We ran DFT (PBE) on CaAl<sub>2</sub>Si<sub>2</sub>(0001) surface [#164] and found that its surface energy is 0.82 J/m².

When Nd<sub>2</sub>MgTiO<sub>6</sub>(01-15) surface [#148] is calculated with DFT (r2SCAN), the surface energy is 1.41 J/m².

We ran DFT (r2SCAN) on SrPt<sub>2</sub>Sb<sub>2</sub>(100) surface [#129] and found that its surface energy is 0.60 J/m².

We ran r2SCAN+rVV10 on the (001) surface of ZrPdGe [Pnma] and found that its surface energy is 2.19 J/m².